According to r2SCAN, Ti3PtN (space group R-3c, rhombohedral) has a wavelength (dip in reflectance) of 430 nm and a reflectance (dip in reflectance) of 44 %.
According to r2SCAN, Sc2SbSe (space group Pnma, orthorhombic) has a wavelength (dip in reflectance) of 700 nm and a reflectance (dip in reflectance) of 31 %.
At the r2SCAN level, Zr8C5N3 (space group R-3m) shows a wavelength (dip in reflectance) of 620 nm and a reflectance (dip in reflectance) of 21 %.
According to r2SCAN, SrNi4Ga6 (space group P-6m2, hexagonal) has a wavelength (dip in reflectance) of 400 nm and a reflectance (dip in reflectance) of 44 %.
According to r2SCAN, Ca3Si5 (space group Fdd2, orthorhombic) has a wavelength (dip in reflectance) of 470 nm and a reflectance (dip in reflectance) of 41 %.
According to r2SCAN, ScIrPtAl (space group F-43m, cubic) has a wavelength (dip in reflectance) of 460 nm and a reflectance (dip in reflectance) of 29 %.
According to r2SCAN, YCoZn4 (space group F-43m, cubic) has a wavelength (dip in reflectance) of 600 nm and a reflectance (dip in reflectance) of 58 %.
At the r2SCAN level, Sc6Mg2O (space group Fm-3m, cubic) shows a wavelength (dip in reflectance) of 460 nm and a reflectance (dip in reflectance) of 37 %.
At the r2SCAN level, ZrCu6In6 (space group Immm, orthorhombic) shows a wavelength (dip in reflectance) of 610 nm and a reflectance (dip in reflectance) of 55 %.
At the r2SCAN level, NbMoIr2 (space group P4/mmm, tetragonal) shows a wavelength (dip in reflectance) of 740 nm and a reflectance (dip in reflectance) of 54 %.
At the r2SCAN level, Mg2Ge (space group P4/nmm, tetragonal) shows a wavelength (dip in reflectance) of 390 nm and a reflectance (dip in reflectance) of 56 %.
According to r2SCAN, Y2Al2Sn (space group P4/mbm, tetragonal) has a wavelength (dip in reflectance) of 430 nm and a reflectance (dip in reflectance) of 49 %.
At the r2SCAN level, La2ZrRh4Ge3 (space group P-4m2, tetragonal) shows a wavelength (dip in reflectance) of 460 nm and a reflectance (dip in reflectance) of 43 %.
According to r2SCAN, ordered Mg0.75Zn0.25Ag (space group I4/mmm, tetragonal) has a wavelength (dip in reflectance) of 600 nm and a reflectance (dip in reflectance) of 56 %.
At the r2SCAN level, HfRuRh2B (space group P4/mmm, tetragonal) shows a wavelength (dip in reflectance) of 540 nm and a reflectance (dip in reflectance) of 43 %.
According to r2SCAN, CaYAgAu (space group F-43m, cubic) has a wavelength (dip in reflectance) of 540 nm and a reflectance (dip in reflectance) of 30 %.
At the r2SCAN level, Mn6Ga2N (space group P4/mmm) shows a wavelength (dip in reflectance) of 480 nm and a reflectance (dip in reflectance) of 40 %.
According to r2SCAN, Sc2RuAu (space group Fm-3m) has a wavelength (dip in reflectance) of 400 nm and a reflectance (dip in reflectance) of 40 %.
According to r2SCAN, YZr2In (space group Cmcm, orthorhombic) has a wavelength (dip in reflectance) of 580 nm and a reflectance (dip in reflectance) of 46 %.
At the r2SCAN level, SrPtSn2 (space group P21/m, monoclinic) shows a wavelength (dip in reflectance) of 620 nm and a reflectance (dip in reflectance) of 42 %.
According to r²SCAN+rVV10, La3Te2S (space group P-3m1, trigonal) has a wavelength (dip in reflectance) of 510 nm and a reflectance (dip in reflectance) of 14 %.
At the r2SCAN level, YCo2Ga2B (space group P4/mmm, tetragonal) shows a wavelength (dip in reflectance) of 520 nm and a reflectance (dip in reflectance) of 38 %.
At the r²SCAN+U level, quadruple perovskite CaCu3Fe4O12 (space group Im-3) shows a wavelength (dip in reflectance) of 550 nm and a reflectance (dip in reflectance) of 25 %.
According to r2SCAN, Y2MnAgC (space group P4/mmm, tetragonal) has a wavelength (dip in reflectance) of 620 nm and a reflectance (dip in reflectance) of 37 %.
At the r2SCAN level, Y4SnGeC (space group Cmcm, orthorhombic) shows a wavelength (dip in reflectance) of 410 nm and a reflectance (dip in reflectance) of 36 %.
At the r2SCAN level, LuCu2Si2 (space group I4/mmm) shows a wavelength (dip in reflectance) of 510 nm and a reflectance (dip in reflectance) of 43 %.
According to r2SCAN, Y2RuSi (space group P21/m, monoclinic) has a wavelength (dip in reflectance) of 550 nm and a reflectance (dip in reflectance) of 51 %.
According to r2SCAN, Ba2Ag2In3 (space group C2/m, monoclinic) has a wavelength (dip in reflectance) of 460 nm and a reflectance (dip in reflectance) of 51 %.
According to r2SCAN, Nb2ZnAl3 (space group P63/mmc, hexagonal) has a wavelength (dip in reflectance) of 390 nm and a reflectance (dip in reflectance) of 45 %.
According to r2SCAN, LaNiCuSn2 (space group P4/nmm, tetragonal) has a wavelength (dip in reflectance) of 420 nm and a reflectance (dip in reflectance) of 42 %.
At the r2SCAN level, La2Mg6In3 (space group P-62m, hexagonal) shows a wavelength (dip in reflectance) of 430 nm and a reflectance (dip in reflectance) of 54 %.
At the r2SCAN level, CaMgGe2 (space group Pnma) shows a wavelength (dip in reflectance) of 670 nm and a reflectance (dip in reflectance) of 40 %.